DFT results

MACE-MPA-0 (machine-learned potential) run on (10-10) AlPtU surface [P-62m, no. 189], slab thickness = 11.9 Å finished: surface energy = 1.56 J/m2
MACE-MPA-0 (machine-learned potential) run on (110) NbTi2Sb surface [P4/mmm, no. 123], slab thickness = 9.7 Å finished: surface energy = 1.31 J/m2
LDA run on Rh2Cu2Zn3 [R-3m], (0001) surface, 12.0 Å film (remark: doubtful: it includes the strain energy of another functional's geometry) finished: surface energy = 2.15 J/m2
r2SCAN+D4+SOC run on (010) Hg3Se2Te surface [Cc, no. 9], slab thickness = 6.7 Å (remark: doubtful: it includes the strain energy of another functional's geometry) finished: surface energy = 0.27 J/m2
LDA run on (010) Sn2Au2CuAg surface [Cmme, no. 67], slab thickness = 6.6 Å (remark: doubtful: it includes the strain energy of another functional's geometry) finished: surface energy = 0.95 J/m2
LDA run on (010) Cu2NiSc3 surface [Cmmm, no. 65], slab thickness = 20.2 Å (remark: doubtful: it includes the strain energy of another functional's geometry) finished: surface energy = 1.48 J/m2
PBEsol run on (001) SnCdO2 surface [P2_1/m, no. 11], slab thickness = 15.3 Å finished: surface energy = 0.60 J/m2
r2SCAN run on (001) BiRhSe surface [P2_13, no. 198], slab thickness = 6.3 Å finished: surface energy = 0.76 J/m2